{"formula": "ordered Mg0.5Cd0.25Zn0.25O", "sg": "P4/mmm, tetragonal", "case": "P on the O site (P_{O}) (next to 2 Cd and 4 Mg), 1/16 substitution", "xc": "r²SCAN+D3(BJ)-ATM", "substitutional energy [eV]": 7.19}
{"formula": "RhAl3", "sg": "P4/mmm", "xc": "MACE-MPA-0 (machine-learned potential)", "mean atomic volume [Å³/atom]": 15.2}
{"formula": "ordered Sc0.25Al0.75N", "sg": "Cm, monoclinic", "xc": "PBEsol", "shortest interatomic distance [Å]": 1.863}
{"formula": "(001)-oriented CaCl2-type CaBr2 surface", "sg": "Pnnm, orthorhombic", "case": "8.6 Å slab", "xc": "PBE+D3(BJ)", "E_vac − E_VBM [eV]": 6.68}